Simulation summary

r2SCAN+rVV10 predicts that Ba2WO3F4 [Cc] has a ρ of 6.27 g/cm³, an energy above the convex hull of competing phases of -34 meV per atom and a crystal binding energy relative to isolated atoms of 5.99 eV atom⁻¹. r2SCAN+rVV10 gives KNaBiS2 [P-1] a formation enthalpy of -0.9 eV atom⁻¹. r²SCAN gives KSr2YPtZn3 [P3m1] a G of 7 GPa and an E of 19 GPa. r²SCAN predicts that Gd16Ga8O35 [P1] has a formation enthalpy of -3.2 eV atom⁻¹. HSE06, as a correction to r2SCAN+rVV10 predicts that La2YMgSiN5 (100) [P-1] (remark: about 0.6 eV more on a face of like energy) has a HSE06 ionization potential of the most stable surface of 3.15 eV and a depth of the HSE06 conduction band minimum below the vacuum level of 1.99 eV. HSE06 gives MgNi2O3 [P4/mmm] a formation enthalpy of -1.9 eV atom⁻¹. RPBE predicts that MgCuGaSn3As6 [P-42m] (remark: relaxed again to a volume 8% larger than its try's) has a ΔE_ads(OH) at the RPBE level of 0.14 eV. r²SCAN gives LaSc19Hf4N24 [I4/mmm] a formation enthalpy of -2.1 eV atom⁻¹. r²SCAN predicts that BiCuCl2F2 (031) [C2/c] has a γ_surf of 0.1 J m⁻². r²SCAN predicts that Zn2PdO4 (001) [P4_122] (remark: may be polar) has a γ_surf of 1.6 J m⁻². an estimate of Ce³⁺'s light (r2SCAN+U ΔSCF and a learned potential's force constants) predicts that Cs2NaYBr6 [R-3m] has a Ce(III) luminescence Stokes shift (est.) of 0.16 eV and an estimated spectral width of each of the two luminescence bands of trivalent cerium at 300 K of 154 meV. r2SCAN+rVV10 predicts that Sr10Sb2Te7 [Cmcm] has a ρ of 4.59 g/cm³, an energy above the convex hull of competing phases of 57 meV per atom and a crystal binding energy relative to isolated atoms of 4.03 eV atom⁻¹.